formula & space group & case & functional & remark & result & lab value \\
\hline
ZrHfTi2O8 & P-1 & - & HSE06 & - & calculated band gap 3.59 eV & - \\
Hg3SeTe2 & I-4m2 & (100) surface, 4.5 Å film & PBEsol & - & electron affinity 4.08 eV & - \\
ordered Ge$_{0.25}$Si$_{0.75}$O$_{2}$ & P$\bar{4}$ & Sb substituting for Si (Sb$_{\mathrm{Si}}$) (site 2 of 2), 1 in 6 & PBE & - & calculated widest gap near the Fermi level 2.589 eV; calculated gap between filled and empty levels 0.328 eV & - \\
MoAsF & R3m & sheet, 2 layers & LDA & doubtful & electron affinity 5.35 eV & - \\
A15 Nb$_{3}$Ir & - & neutral Ir antisite on the Nb site (Ir$_{\mathrm{Nb}}$), 32-atom cell & r²SCAN & - & mean outward shift of the defect site's first shell of neighbours -0.012 Å; largest shift of a host atom 0.049 Å & - \\
GeSi3 & P3m1 & neutral Si vacancy (next to 1 Ge and 3 Si), 72-atom cell, Si-rich & LDA & doubtful: it includes the strain energy of another functional's geometry & formation energy 3.11 eV & - \\
La$_{2}$GaAl$_{2}$As(0 1 0) slab & Imm2 & 8.7 Å film & MACE-MPA-0 (machine-learned potential) & - & surface energy 0.84 J/m² & - \\
ZrHf$_{2}$TiO$_{8}$ & Pm & - & LDA & - & volume 19.2 Å³ per atom & - \\
TaNbS$_{2}$Se$_{2}$ & - & neutral Se antisite on the S site (Se$_{\mathrm{S}}$) in a sheet, 36-atom cell & PBE & - & work function 4.94 eV & - \\
rock-salt scandium mononitride(0 0 1) slab & - & 18.0 Å film & LDA & - & work function 3.89 eV & - \\
LaRu$_{2}$P$_{2}$ & I4/mmm & Ba substituting for La (Ba$_{\mathrm{La}}$), 1 in 5 & r²SCAN & - & density of states within about 0.4 eV of the Fermi level 0.471 states/eV per atom & - \\
As$_{2}$Sb$_{2}$SeTe$_{5}$ & - & atomically thin sheet & MACE-MPA-0 (machine-learned potential) & - & formation energy -0.09 eV per atom & - \\
ordered Si$_{0.5}$Ge$_{2.5}$C & P$\bar{4}$2m & - & PBE & - & formation energy 0.52 eV per atom & - \\
Na2Au & I4/mcm & neutral C interstitial, 24-atom cell & PBEsol & - & largest shift of a host atom 0.417 Å & - \\
WSTe & P3m1 & - & PBE+D3(BJ) & - & density of states within about 0.4 eV of the Fermi level 0.070 states/eV per atom & - \\
antifluorite sodium selenide(1 1 0) slab & Fm$\bar{3}$m & 14.5 Å film & PBEsol & - & calculated band gap 1.97 eV & - \\
orthorhombic platinum silicide(0 1 0) slab & - & 3.6 Å film & PBE & - & mean distance to the nearest neighbour 2.442 Å; distance between the film's outermost nuclei 2.622 Å; shortest distance between two atoms 2.442 Å & - \\
Ga6PAs5 & P3m1 & - & GFN1-xTB (tight binding) & - & elastic constant C44 23.72 GPa; Poisson's ratio (Hill average) 0.282; Vickers hardness (empirical estimate) 4.523 GPa & - \\
LiNiOS & P3m1 & (11-20) surface, 7.5 Å film & PBE & - & density of states within about 0.2 eV of the Fermi level 0.564 states/eV per atom & - \\
Hf$_{5}$C$_{2}$N$_{3}$(1 1 0) slab & I4/mmm & 6.8 Å film & PBE & - & work function 2.72 eV & - \\
Tl$_{3}$Ga$_{3}$Se$_{5}$Te & Cm & - & SevenNet-0+D3(BJ) (machine-learned potential) & - & formation energy -0.35 eV per atom & - \\
t-zirconium dioxide(1 0 0) slab & - & 5.4 Å film & HSE06@PBE & - & calculated smallest direct gap 4.412 eV & ZrO2 (tetragonal, P42/nmc): smallest direct gap = 5.87 eV (film, nanostructure, 5 nm layers in Al2O3 nanolaminate, Al2O3 absorption subtracted, optical transmission and reflection) \\
Hf$_{2}$Ti$_{2}$NbN$_{5}$(0 1 0) slab & Imm2 & 4.4 Å film & PBE & - & work function 2.60 eV & - \\
PtAuIn$_{4}$ & R$\bar{3}$m & neutral Au antisite on the Pt site (Au$_{\mathrm{Pt}}$), 24-atom cell, from the pure elements & PBEsol & - & formation energy 0.73 eV & - \\